| crystal | system | functional | ΔE for cation relaxation from the neutral equilibrium structure [eV] | anion energy change on optimisation from the neutral molecule's geometry [eV] |
|---|---|---|---|---|
| gaseous La(NH2)(NEtMe)2 | name: amidobis(ethylmethylamido)lanthanum | ωB97M-V//ωB97X-D3(BJ) | -0.65 | -0.09 |